DFT results

With ωB97X-D3(BJ), we obtain for the product complex of the gas-phase ligand exchange Hf(N(CH3)2)4 + Al(CH3)2Cl → Hf(N(CH3)2)3Cl + Al(N(CH3)2)(CH3)2 (S = 0) an Al-N internuclear distance for the bond formed in going from reactants to products of 1.94 Å and an Al-N Mayer bond order (bond formed by the reaction) of 0.59. With HSE06 ΔSCF on r2SCAN+rVV10 geometries, we obtain for a Cl atom (bonded to Mo; accepting 2 H bonds from O; one of 4 alike) of intact adsorbed MoCl5 on amorphous Al₂O₃ surface with OH at an areal density of 7.2 nm⁻² (adsorbed at a surface density of 0.90 × 10¹⁴ per cm²) (remark: not checked against measurements; one small patch, and a learned potential made the glass; the surface is metastable, as it has a lower form) a chemical shift ΔEb of the chlorine 2p3/2 binding energy relative to chlorine bonded to hydrogen in HCl vapour of -3.52 eV. Calculations on Bi on Ge's site next to Si on Ge's site in diamond-cubic Ge (Fd-3m) (at the measured lattice, charge +1, C3v symmetry, local vibrational mode: the highest of 2, 2-fold degenerate) with HSE06 hybrid DFT yield a harmonic vibrational frequency (64-site supercell, single k-point) of 407 cm⁻¹. With PBEsol on HSE06 geometries, we obtain for a defect pair of a vanadium atom occupying a Si lattice site and a Si-on-C antisite in 4H-silicon carbide (4H polytype, charge 0, spin 1/2, on the quasi-cubic site of C and the quasi-cubic site of Si, about C1 symmetry, nucleus: Si with 3 C at 1.88 to 1.89 Å and 1 Si at 2.19 Å, 3.77 Å from the atom with the most spin) an atomic spin population (Voronoi partitioning) of 0.011 electrons. Calculations on a Ga atom (bonded to 4 O at 1.81 to 1.90 Å) in amorphous In-Ga oxide (In:Ga = 1:5) (defect-free, quenched sample 7) with r2SCAN meta-GGA (remark: such values missed their lab check; a learned potential made the glass) yield a quadrupole interaction constant C_Q of the ⁷¹Ga nucleus of 15.5 MHz and a ηQ of 0.78. With ωB97X-D3(BJ), we obtain for the gas-phase reaction Ru(cymene) + Si(OH)3(Si(OH)3) → Ru(Si(OH)3)2(cymene) (second reactant: a molecular model of an oxygen vacancy, which is an Si-Si bond; surface modeled: silica; cymene: p-cymene) a length of the Si-Si bond of the second reactant that undergoes reaction of 2.32 Å, a Mayer bond order for the Si-Si bond of the second reactant that undergoes reaction of 0.88 and a Hirshfeld partial charge on Si at the reaction site of the second reactant of 0.42 e. With ωB97M-V/C-PCM//B3LYP-D4, we obtain for Ge–Si bond cleavage in GeH₂(SiH₃)-SiH₃ (a cluster model of SiGe) by HF₂⁻ in aqueous solution (1 explicit waters beyond the reactants, c(etchant) = 1 mol/L, direct, no adduct) (remark: this method missed its lab check; with so few waters the separated reactants lie too high, so the etchant seems too reactive) a Gibbs free energy of association of the separated reactants into the reactant complex at 25 °C of 38.0 kJ/mol, a Gibbs energy of the transition state relative to the separated reactants (Si-F forms, Ge-F forms, Ge-Si breaks and H transfer, 25 °C) of 159.7 kJ/mol and a Gibbs free energy of the product complex relative to the separated reactants at 25 °C of 24.2 kJ/mol. Calculations on W on Al's site in wurtzite AlN (P63mc) (charge +1, spin 1, about C3v symmetry, nucleus: Al with 4 N at 1.89 to 1.91 Å, 3.26 Å from the atom with the most spin, mean of 3 alike) with DD-PBE0 on HSE06 geometries (remark: the isotropic part lacks core polarization) yield an a_iso(²⁷Al) of 9.66 MHz and an axial part b of the aluminum-27 hyperfine interaction (A∥ = A_iso + 2b) of 1.01 MHz. Calculations on a GaSe homobilayer, both layers in the same orientation, stacked AbbA AbbA (anion sites in capitals, lowest plane first, at a biaxial strain of +4%) with r2SCAN+rVV10 (remark: not checked against measurements) yield a total energy relative to the AbbA BccB-stacked bilayer of 80.59 meV per unit cell and a spacing of the atomic planes bounding the van der Waals gap of 3.978 Å. With r2SCAN meta-GGA, we obtain for one additional Cl atom incorporated in an amorphous Ti₄₂C₁₇N₄₁ matrix (single structural model, most stable position, neighboring titanium atoms at 2.36, 2.37 and 2.44 Å, no zero-point correction) (remark: not checked against measurements; a site's energy may be too low, if the glass itself settled; a most stable site has a host atom moved to another place, and a lower one may have been missed; a learned potential made the glass) a solution energy per atom at the energetically most favourable site, relative to Cl₂(g) of -1.81 eV. Calculations on interfacial Sb at coincident Mo(110)/Ru(0001) (areal solute density 1/1.05 nm⁻², commensurate 15:16 surface cells, θ = 24.7°, ε(Ru) = 3%, 0.9%) with r2SCAN meta-GGA (remark: not checked against measurements; an idealized interface, with no sites tried inside the Ru) yield an E(solute on Ru fracture surface) − E(substitutional solute in bulk Mo) of -2.67 eV. With r2SCAN+rVV10, we obtain for the reaction N-H* + SbCl3 → N-SbCl2* + HCl (first ligand exchange) on β-phase Si₃N₄(0001) with surface group densities of 6.0 nm⁻² (NH₂) and 6.0 nm⁻² (NH) (1.50 nm² slab cell) a r(Sb-N), bond formed, in the product geometry of 2.00 Å. With r2SCAN meta-GGA, we obtain for a Rh atom occupying a Zr lattice site (Rh_Zr) in monoclinic zirconia (P2₁/c, No. 14) (in the q = -3 charge state) (remark: such values missed their lab check) an O 1s BE(defective) − BE(pristine), initial state only, single atom, higher-valued of 2 kinds of site at 3.2 Å from the defect centre of -0.44 eV and an O 1s binding energy shift relative to defect-free bulk in the initial-state approximation (single atom 3.6 Å from the defect centre) of -0.45 eV. Calculations on the reaction O-H* + Si2H6 → O-SiH3* + SiH4 (first ligand exchange) on OH-functionalized amorphous InGaZnO₄ (6.9 groups/nm²) (periodic cell with a 1.16 nm² cross section) with transition-state theory on HSE06-D3(BJ)//r2SCAN+rVV10 (remark: r2SCAN+rVV10 missed its lab check on barriers; one patch of a glass that a learned potential made) yield a log_10 k(300 °C) for barrier crossing by the adsorbed reactant (k in s⁻¹) of 3.3 and a log_10 k(400 °C) for barrier crossing by the adsorbed reactant (k in s⁻¹) of 4.6. With ωB97M-V/SMD//B3LYP-D4, we obtain for the oxidation of the Si–Si bond in the silicon cluster model Si(OH)₃-SiH₂F by HO₂⁻ in aqueous solution (reactants plus 3 explicit H2O, etchant conc. 1 M, multistep oxidative route) (remark: this method missed its lab check) an Eel(reactant complex) − Eel(separated reactants) of -91.6 kJ/mol, an electronic energy of TS1 (Si–O bond formation and H transfer) relative to the separated reactants of -71.0 kJ/mol, an electronic energy of the intermediate before bond cleavage, relative to separated reactants of -118.5 kJ/mol, an electronic energy of the second transition state relative to the separated reactants (Si-O forms, Si-Si breaks, O-O breaks and 3 H transfers) of -76.7 kJ/mol and an electronic energy change from the isolated reactants to the product complex of -694.8 kJ/mol. Calculations on a single Rh adatom on Ni(100) with RPBE yield an adatom–surface-atom exchange energy of -0.152 eV.